SiO2 [R-3, No. 148] | r2SCAN meta-GGA | density: 1.86 g/cm³ | decomposition energy (negative if stable): 16 meV per atom | atomisation energy per atom: 6.46 eV/atom; vs observed: SiO2 (amorphous, fused quartz fiber): density = 2.2 g/cm³; SiO2 (quartz, P3121): cohesive energy = 1851 kJ/mol (0 K)
Ra3As2S8 [C2/c, No. 15] | r2SCAN+rVV10 | density: 4.94 g/cm³ | decomposition energy (negative if stable): -36 meV per atom | atomisation energy per atom: 4.05 eV/atom
Al2CO [P-6m2, No. 187] | r2SCAN meta-GGA | density: 3.26 g/cm³ | decomposition energy (negative if stable): 148 meV per atom | atomisation energy per atom: 5.77 eV/atom; vs observed: Al2CO (wurtzite, P63mc): density = 3.09 g/cm³ (X-ray density)
hexagonal Li2O2 [P63/mmc] | DFT (PBE) | density: 2.29 g/cm³ | decomposition energy (negative if stable): -29 meV per atom | atomisation energy per atom: 3.77 eV/atom; vs observed: density = 2.31 g/cm³ (hexagonal, 298 K)
Na2NiRh3B4 (sodium nickel rhodium boride) [C222, No. 21] | r2SCAN meta-GGA | density: 5.66 g/cm³ | atomisation energy per atom: 5.05 eV/atom | Fermi-level density of states: 0.169 per eV per atom
Ba2CeO4 (barium cerium oxide) [Imma, No. 74] | r2SCAN meta-GGA | density: 5.43 g/cm³ | decomposition energy (negative if stable): 89 meV per atom | atomisation energy per atom: 5.93 eV/atom
intermetallic LiFe4Al8 [I4/mmm, No. 139] | r2SCAN meta-GGA | density: 3.98 g/cm³ | decomposition energy (negative if stable): 14 meV per atom | atomisation energy per atom: 4.00 eV/atom | Fermi-level density of states: 0.44 per eV per atom
intermetallic Li2TlBi [Fm-3m, No. 225] | r2SCAN meta-GGA | density: 7.75 g/cm³ | decomposition energy (negative if stable): 12 meV per atom | atomisation energy per atom: 2.30 eV/atom | Fermi-level density of states: 0.00 per eV per atom